- K4Te3S3 [P1]: a fit to the RPA's screening (on r2SCAN's bands) inverse range of the screening 1.13 Å⁻¹
- Rb2GeCl6 [Fm-3m, cubic]: a fit to the RPA's screening (on r2SCAN's bands) inverse range of the screening 1.30 Å⁻¹